DFT results

We ran r2SCAN+rVV10//rev-vdW-DF2 on H2 adsorbed on the Rh(211) surface precovered with 15.0 × 10^14 H atoms/cm² (lateral cell area: 1.07 nm²) (remark: the slab's lower magnetic state isn't used; a rough estimate, and no saddle) and found that its energy to press the molecule through the layer, relative to the gas is 0.01 eV.
When SiH3N(CH3)2 adsorbate on the Si-terminated (111) surface of CoSi2 precovered with 4.0 C₅H₅ per nm² (lateral cell area: 1.49 nm²) is calculated with r2SCAN+rVV10//rev-vdW-DF2 (remark: the layer has a lower arrangement that the search missed; a rough estimate, and no saddle), the energy to press the molecule through the layer, relative to the gas is 0.28 eV.